First-principles data

compound & space group & functional & electronic density of states near the Fermi level (within about 0.2 eV) [states/eV per atom] \\
\hline
Ca2RuZn6 & P-3m1 & HISS & 0.330 \\